Simulation summary

When a surface Ni atom (bonded to 4 Si, and to 2 C of the adsorbate; 0.1 Å above the adsorbate-free surface's top heavy atom) beside intact adsorbed Ru(EtCp)2 on pristine NiSi(010) in the Pnma setting with b as the smallest lattice parameter (areal coverage of 0.44 per square nanometer) is calculated with PBEsol ΔSCF on r2SCAN+rVV10 geometries (remark: its lab check passed, but had no case like this; the thin slab distorts; the surface is metastable, as it has a lower form; partly dissociated, with a bond stretched by over 18%; its calibration, in a metal, may not carry over), the core-level Ni 2p3/2 binding energy (from the Fermi level, calibrated to one measured line) is 852.95 eV. When an ordered monolayer of the phosphonic acid C12H27O3P (R-PO(OH)2 → RPO3H* + H*, R = dodecyl, H* on a surface anion) on bare AlN(10-10) (3.24 molecules per nm², 1 per cell) is calculated with rev-vdW-DF2 (remark: this kind of calculation missed its lab check; protons moved, so the layer isn't quite the equation's product), the monolayer thickness (from the uncoated surface's top atom to the molecules', not counting H) is 12.0 Å. We ran hybrid DFT (HSE06) on a complex of Al-site Ca and Al-site Zr (Ca_Al–Zr_Al) in sapphire (Al2O3) (lowest-energy configuration for each charge state) (remark: the supercell may bias an open shell's anisotropy; not checked against measurements) and found that its transition level above the valence band top at a hydrostatic volume change of -1.5% (+1/0) is 0.688 eV, its transition level above the valence band top at a hydrostatic volume change of +1.5% (+1/0) is 0.716 eV, its transition level above the valence band top at -2% biaxial strain in the (001) plane (+1/0) is 0.707 eV, its transition level above the valence band top at +2% biaxial strain in the (001) plane (+1/0) is 0.500 eV, its transition level above the valence band top at -1% strain under uniaxial stress along [100] in the most favourable orientation (+1/0) is 0.720 eV and its transition level above the valence band top at +1% strain under uniaxial stress along [100] in the most favourable orientation (+1/0) is 0.694 eV. When gaseous MnCp(CO)(NH3) (name: ammine(carbonyl)(cyclopentadienyl)manganese) is calculated with G0W0@ωB97X-D3(BJ)//ωB97X-D3(BJ) (remark: not checked against measurements; a ground state's spin is unsure), the binding energy of occupied level 25 (counted from the highest, with levels of like energy grouped) is 32.3 eV. We ran PBEsol on r2SCAN geometries on Hf-site Y (Y_Hf) in HfN (Fm-3m) (remark: not checked against measurements) and found that its solution energy (against bulk Y and bulk Hf) is 0.04 eV. We ran ωB97M-V/SMD//B3LYP-D4 on the intermediate in the aqueous oxidation of the Si-Si bond of SiH3-SiH3 (a cluster model of silicon) by H2O2 with HCl (3 further explicit waters, etchant at 1 mol/L, its parts already together, multistep oxidation; at this point: adduct) and found that its Si-Si Wiberg bond order (bond to the leaving group) is 0.98, its intrinsic atomic orbital charge on the central Si is 0.48 e, its intrinsic atomic orbital charge on the leaving Si is 0.35 e and its Si-O Wiberg bond order (new bond) is 0.22. We ran optB88-vdW//rev-vdW-DF2 on CH3CH2OH* decomposition to CH2CH2OH* and H* on the (0001) face of ruthenium carrying 2.5 acetylacetonate groups per square nanometer (1.59 nm² cell, acac: acetylacetonate) (remark: the same calculation in rev-vdW-DF2 missed its lab check on clean surfaces' barriers) and found that its activation barrier from the adsorbed reactant is 0.83 eV and its reverse activation barrier from the separately adsorbed products is 0.60 eV. When a defect-free freestanding 1H-MoTe2 monolayer with one Ne atom on it is calculated with transition-state theory on RPBE-D3(0) on r2SCAN+rVV10 geometries (remark: not checked against measurements; rough, by a factor of ten or more; no tunnelling), the log10 of the rate of crossing the barrier through the sheet in s⁻¹ (per opening, from the gas at 1 bar, 25 °C) is -91.9 and the log10 of the rate of crossing the barrier through the sheet in s⁻¹ (per opening, from the gas at 1 bar, 400 °C) is -37.3. We ran r2SCAN-D4/SMD//B3LYP-D4 with 12 explicit outer waters on the aqueous-phase deprotonation reaction [Y(C6H5O2)(H2O)6]²⁺ → [Y(C6H4O2)(H2O)6]⁺ + H⁺ (ligand, in any protonation state: catecholate) (remark: the same calculation in ωB97M-V/SMD missed its lab check; the method's mean absolute error on like measurements is 2.6 log units) and found that its pKa at 25 °C is 2.8. When an ordered alloy formed by replacing 1 out of every 16 Cu atoms with Ag in Cu (Fm-3m) (Cu15Ag, neutral, Im-3m symmetry) is calculated with DFT (PBEsol), the mean lattice constant a (of the host's cell) is 3.601 Å. When interstitial N in WSi2 (I4/mmm) (most stable site, N next to 2 Si and 2 W, N taken from N2 gas) is calculated with DFT (r2SCAN) (remark: not checked against measurements), the solution energy (without zero-point energy) is 3.22 eV and the solution energy (with zero-point energy) is 3.26 eV. We ran ωB97M-V//r2SCAN+rVV10 on the etch step *HfBr + HBr(g) → *HfBr-Br + H (on 1 O) (HBr splitting its H-Br bond; once the site has reacted with 1 HBr) on bare a-HfO2 (1.19 nm² surface cell) (remark: not checked against measurements; one patch of a glass that a learned potential made; other bonds change too) and found that its energy of the same dissociation (from the separated reactants to its lowest product found, which may be bonded otherwise than in the equation) is -0.59 eV.